{"compound": "hexagonal C6H9N3S3", "space_group": "P63/m", "method": "r²SCAN+rVV10", "pressure derivative of the band gap [meV/GPa]": -211, "calculated band gap volume deformation potential [eV]": 2.76, "calculated slope of the minimum direct gap vs. ln(V/V_0) [eV]": 2.76, "bulk modulus of elasticity [GPa]": 13.1}
{"compound": "hexagonal BaO (barium monoxide)", "space_group": "P63/mmc", "method": "r2SCAN", "pressure derivative of the band gap [meV/GPa]": -21.8, "calculated band gap volume deformation potential [eV]": 1.63, "calculated slope of the minimum direct gap vs. ln(V/V_0) [eV]": 1.27, "bulk modulus of elasticity [GPa]": 74.8, "expt.": "BaO (Fm-3m): bulk modulus 70.7 GPa (298 K, adiabatic)"}
{"compound": "CuV3O8", "space_group": "P-1", "method": "r2SCAN", "pressure derivative of the band gap [meV/GPa]": -14.9, "calculated band gap volume deformation potential [eV]": 0.53, "calculated slope of the minimum direct gap vs. ln(V/V_0) [eV]": -0.39, "volume dependence of the magnetic moment, ∂ln m/∂ln V": -0.12, "bulk modulus of elasticity [GPa]": 35.7}
{"compound": "triclinic C26H22N4O6", "space_group": "P-1", "method": "r²SCAN+rVV10", "pressure derivative of the band gap [meV/GPa]": 30.0, "calculated band gap volume deformation potential [eV]": -0.50, "calculated slope of the minimum direct gap vs. ln(V/V_0) [eV]": -0.36, "bulk modulus of elasticity [GPa]": 16.5}
{"compound": "orthorhombic Pb2HgF6", "space_group": "Immm", "method": "r2SCAN", "pressure derivative of the band gap [meV/GPa]": -2.5, "calculated band gap volume deformation potential [eV]": 0.21, "calculated slope of the minimum direct gap vs. ln(V/V_0) [eV]": -1.03, "bulk modulus of elasticity [GPa]": 81.7}
{"compound": "triclinic C8H22Al2F2N2O8P2", "space_group": "P-1", "method": "r²SCAN+rVV10", "pressure derivative of the band gap [meV/GPa]": 169, "calculated band gap volume deformation potential [eV]": -3.21, "calculated slope of the minimum direct gap vs. ln(V/V_0) [eV]": -3.32, "bulk modulus of elasticity [GPa]": 19.0}
{"compound": "rhombohedral ZrHTeI", "space_group": "R3m", "method": "r²SCAN+rVV10", "pressure derivative of the band gap [meV/GPa]": -46.2, "calculated band gap volume deformation potential [eV]": 1.41, "calculated slope of the minimum direct gap vs. ln(V/V_0) [eV]": -0.23, "bulk modulus of elasticity [GPa]": 30.5}
{"compound": "monoclinic K2ZrCl4F2", "space_group": "C2/m", "method": "r²SCAN+rVV10", "pressure derivative of the band gap [meV/GPa]": -67.0, "calculated band gap volume deformation potential [eV]": 1.07, "calculated slope of the minimum direct gap vs. ln(V/V_0) [eV]": 1.07, "bulk modulus of elasticity [GPa]": 15.9}